Simulation summary

Q: What does rev-vdW-DF2 give for the band of the bend of OH bonded to Ga and In (the highest in wavenumber of 4 such; one mode per cell) at the reacting site before the step O-H* + O-WF5* → (O)2WF4* + HF (earlier: WF6 binds at O-H and loses F as HF) on amorphous InGaZnO4 with 6.9 OH/nm² (slab model with a cell area of 1.2 nm²) (remark: not checked against measurements; one small patch, and a learned potential made the glass)?
A: The infrared intensity (per cell, field normal to the surface) is 3.5 km/mol.